Simulation summary

crystal  case  theory  remark  result
antipolar orthorhombic (Pbca) Hf0.75Zr0.25O2 with Ga on 12.5% of the cation sites and compensating vacancies on 3.12% of the O sites  stress-free, one quasi-random Hf21Zr7Ga4O62 cell  DFT-r2SCAN  not checked against measurements  calculated bandgap (counting any defect levels) 4.38 eV
Sc:HfO2 in the antipolar Pbca phase, 12.5 cation% Sc, with compensating V_O on 3.12% of O sites  clamped to the polar phase's (001) plane at +2% biaxial strain, in its own lowest orientation, one quasi-random Hf28Sc4O62 cell  HSE06 on r2SCAN+rVV10 geometries  not checked against measurements  calculated bandgap (counting any defect levels) 5.31 eV
HfO2 (polar orthorhombic, No. 29) doped with Ca and Ta on 6.25% and 12.5% of the cation sites respectively  stress-free, one quasi-random Hf26Ta4Ca2O64 cell, uniform polarization reversal with oxygen crossing the cation planes, through Pbcm  HSE06 on r2SCAN+rVV10 geometries  -  calculated bandgap (at the transition state) 4.73 eV
ZrO2 (polar orthorhombic, No. 29) doped with Mg and Nb on 6.25% and 12.5% of the cation sites respectively  stress-free, one quasi-random Zr26Nb4Mg2O64 cell, uniform polarization reversal with oxygen crossing the cation planes, through Pbcm  HSE06 on r2SCAN+rVV10 geometries  -  calculated bandgap (at the transition state) 4.04 eV
parallel bilayer of CdI2-type CaBr2 in AbC BcA stacking  sites lettered from the bottom, anions in capitals  DFT (LDA)  not checked against measurements  calculated bandgap 4.41 eV
CdI2-type ZnBr2 on PtSe2 in antiparallel AbC AcB stacking  sites lettered from the bottom, anions in capitals, strained to a common lattice  HSE06 on r2SCAN+rVV10 geometries  not checked against measurements  calculated bandgap 1.96 eV
Hf0.5Zr0.5O2 in the tetragonal P42/nmc phase with 6.25% tin substitution on the cation sublattice  clamped to the polar phase's (111) plane at -2% biaxial strain, in its own lowest orientation, one quasi-random Hf15Zr15Sn2O64 cell  r2SCAN+rVV10  not checked against measurements; the tetragonal cell is distorted, and is tetragonal only on average  calculated bandgap (counting any defect levels) 4.48 eV
GaS multilayer of 4 layers stacked AbbA-CaaC-AccA-CbbC  sites lettered from the bottom, anions in capitals  DFT (LDA)  not checked against measurements  calculated bandgap 1.61 eV
antipolar orthorhombic (Pbca) Hf0.5Zr0.5O2 where La occupies 6.25% of the cation sites and the O sublattice has 1.56% compensating and 1.56% uncompensated vacancies  stress-free, one quasi-random Hf15Zr15La2O62 cell  HSE06 on r2SCAN+rVV10 geometries  not checked against measurements  calculated bandgap (counting any defect levels) 1.12 eV
antipolar orthorhombic (Pbca) ZrO2 co-doped with 6.25 cat.% Si and 6.25 cat.% Ti  stress-free, one quasi-random Zr28Si2Ti2O64 cell  HSE06 on r2SCAN+rVV10 geometries  not checked against measurements  calculated bandgap (counting any defect levels) 4.53 eV
perovskite CaTiO3 with 2 In for Ti and 1 O vacancy in 8 formula units  lowest arrangement found, stress-free, space group P1  DD-PBE0 on r2SCAN+rVV10 geometries  not checked against measurements  calculated bandgap 4.03 eV
antipolar orthorhombic (Pbca) ZrO2 co-doped with 3.12 cat.% Ba and 3.12 cat.% W  stress-free, one quasi-random Zr30BaWO64 cell  HSE06 on r2SCAN+rVV10 geometries  not checked against measurements  calculated bandgap (counting any defect levels) 3.59 eV
Na+Y co-substituted ZnO in the zinc blende structure (cation site fractions: Na 4.17%, Y 4.17%)  stress-free, one quasi-random Zn44Na2Y2O48 cell  HSE06 on r2SCAN+rVV10 geometries  this method missed its lab check  calculated bandgap (counting any defect levels) 2.12 eV
bilayer MgI2 at 0° twist with the stacking sequence AbC AbC  sites lettered from the bottom, anions in capitals  HSE06 on r2SCAN+rVV10 geometries  not checked against measurements  calculated bandgap 4.54 eV
Hf0.5Zr0.5O2 (polar orthorhombic, No. 29) doped with Ba and Ta on 6.25% and 12.5% of the cation sites respectively  stress-free, one quasi-random Hf13Zr13Ta4Ba2O64 cell, uniform polarization reversal with the polar and spacer layers swapping roles  HSE06 on r2SCAN+rVV10 geometries  another path to the same state is lower  calculated bandgap (at the transition state) 4.86 eV
bilayer of boron phosphide on WSSe (Se-W-S from the bottom) in AbA Bc stacking  sites lettered from the bottom, anions in capitals, strained to a common lattice  optB86b-vdW  not checked against measurements  calculated bandgap 0.88 eV